DFT results

Sr5In2Bi6(130) slab (Pbam) by r2SCAN+rVV10 -> surface energy γ 0.6 J/m²
Cu4InP10(10-11) slab (R3m) by r2SCAN meta-GGA (remark: on the CuP3 side of (10−11), next to P) -> E_FS(H2 dissociation, adjacent fragments, r²SCAN) -1.44 eV